First-principles data

DFT-r2SCAN predicts that Ca$_6$MoWO$_{12}$ (space group R$\bar{3}$, #148) (remark: doubtful) has an electron effective mass of 4.35 m₀.

DFT (LDA) predicts that BaB2O3F2 (space group P31m) (on the lattice of PbB2O3F2) has an electron effective mass of 1.52 m₀.

DFT (LDA) predicts that Y$_2$ScGaN$_4$ (space group C2/m, #12) has an electron effective mass of 0.26 m₀.

rVV10 gives C4H12F4O2Se2Sn2 (space group P-1) (at 1 GPa) an electron effective mass of 1.31 m₀.

mBJ gives LiAgAlInS$_4$ (space group I$\bar{4}$, #82) an electron effective mass of 0.41 m₀.

DFT-r2SCAN gives La$_2$Si$_2$O$_7$ (space group C2/m, #12) an electron effective mass of 0.67 m₀.

DFT-HSE06 gives CaSn2O5 (space group C2/c) an electron effective mass of 0.32 m₀.

mBEEF gives CdI$_3$ (space group C2, #5) (+0.8% biaxial strain parallel to (100)) (remark: doubtful) an electron effective mass of 1.60 m₀.

DFT-PBEsol gives a nanosheet of ordered SnS$_{0.5}$Se$_{0.5}$ (under an in-plane biaxial strain of +2.25%) an electron effective mass of 0.17 m₀.

TASK gives C$_5$H$_7$Br$_2$N$_5$ (space group Pnma, #62) (keeping the C$_5$H$_7$Cl$_2$N$_5$ lattice) an electron effective mass of 2.59 m₀.

DFT-PBEsol predicts that MgLa2SiO6 (space group R-3) (-2.4% biaxial strain in the (0001) plane) has an electron effective mass of 0.69 m₀.

DFT-PBEsol predicts that Rb$_2$Li$_2$ZrS$_4$ (space group C2, #5) (remark: doubtful) has an electron effective mass of 1.70 m₀.